Computed values

OH on F/Rh(111) at an F precoverage of 9.9 atoms/nm² (lateral cell area: 1.01 nm²) was studied in rev-vdW-DF2, where its shortest adsorbate-to-substrate O–Rh bond distance equals 2.04 angstrom and its d_O–H of the adsorbed species equals 1.01 angstrom.